| formula | system | method | remark | barrier to permeation (highest point of the easiest path through the glass, relative to the free gas, median over 5 cells) [eV] | barrier to diffusion (highest point of the easiest path through the glass, relative to the lowest site, median over 5 cells) [eV] |
|---|---|---|---|---|---|
| amorphous SiO2 (low density) | one He atom | PBE0-D3(BJ) on r²SCAN+rVV10 geometries | not checked against measurements; the glass is a bond-switching model; in some cells what the saddle joins is unconfirmed, or the top is approximate, as no saddle converged | -0.02 | 0.03 |